Simulation summary

* HfNbCN (R3m), neutral C vacancy (VC), pure-element reservoirs, 28-atom supercell: MACE-MPA-0 (machine-learned potential) formation enthalpy 1.32 eV
* In2PAs (P-4m2), neutral As interstitial, 32-atom cell, from the pure elements: GGA-PBE formation enthalpy 2.61 eV
* tetragonal CsAuCl3 perovskite (I4/mmm), neutral Cl vacancy (site 1 of 2), 30-atom cell, from the pure elements: SevenNet-0 (machine-learned potential) formation enthalpy 1.04 eV
* beta-trisilicon tetranitride, neutral interstitial Li atom (Liᵢ), 42-atom simulation cell, N-rich chemical potentials: r²SCAN formation enthalpy 2.61 eV
* Hf₃ZrO₈ (I4̄2m), neutral Zr self-interstitial (Zrᵢ), pure-element reservoirs, 24-atom supercell: GGA-PBEsol (remark: doubtful) formation enthalpy 3.19 eV
* Hf₄CN₃ (Cmmm), neutral N vacancy (VN) (site 1 of 2), pure-element reservoirs, 32-atom supercell: GGA-PBEsol formation enthalpy 3.28 eV
* LaIn₂N₃ (P3̄m1), neutral La vacancy (VLa), pure-element reservoirs, 24-atom supercell: GGA-PBEsol formation enthalpy 6.63 eV
* GaAlAs₂ (R3m), neutral As on the Ga site (AsGa) (site 2 of 2), pure-element reservoirs, 32-atom supercell: MACE-MPA-0 (machine-learned potential) formation enthalpy 1.59 eV